r²SCAN+rVV10 gives a shorted capacitor of polar (Pca21) Hf0.5Zr0.5O2 (111) between Ru(0001) electrodes (6 cation planes thick, ordered alloy, hcp Ru strained to fit the film, abrupt single-domain model, polarization counted from cubic fluorite, with V in place of all the outermost cations and 1/2 O added for each outermost cation at its top interface, polarized toward the top interface, at the interface that the polarization points away from) (remark: not checked against measurements; the film became distorted at an interface) an areal density of contacts from the film's Hf to the electrode's Ru of 15.5 per nm², a shortest length of contacts from the film's Hf to the electrode's Ru of 3.01 Å and a mean length of contacts from the film's Hf to the electrode's Ru of 3.43 Å.